Computed values

ZrWGe (space group P4/nmm) / vdW-DF2 / DOS within ~0.2 eV of E_F 0.668 states/eV per atom
C12H11Cl3CoN6 (space group P-1), at 2 GPa / HSE06+D3(BJ) / largest local spin magnetic moment μ_spin 2.621 μB
Ga2Al2NAs3 (space group P-4m2) / DFT (PBEsol) / volume per atom 19.5 Å³ per atom
CaCuFeGe2 (space group I-4m2) / PET-OMat-S (machine-learned potential) (remark: not the ground state) / elastic stiffness coefficient c44 47.02 GPa / ν_H 0.284 / v_L (polycrystal) 4.881 km/s / shear sound speed (polycrystalline) 2.681 km/s / elastic Debye temperature θ_D 342.5 K
ScAl2CNO (space group R-3m) / DFT (PBEsol) / theoretical minimum direct band gap 0.758 eV
Sn3Si3C4Ge2 (space group P3m1) / r²SCAN+rVV10 / volume per atom 16.7 Å³ per atom
Al2TeO6 (space group P-31m), (11-20) in-plane biaxial strain of -1.5% / DFT (r2SCAN) / m_h* (harmonic average over directions) 0.991 m0 / strain energy 7.344 meV/atom / avg. in-plane stress (+ = tension) -8.327 GPa
NbW2Ge2Si4 (space group Fmm2), -1.5% uniaxial strain along [010] / DFT (PBEsol) / DOS within ~0.2 eV of E_F 0.284 states/eV per atom / strain energy 4.386 meV/atom / tension-positive uniaxial stress -6.759 GPa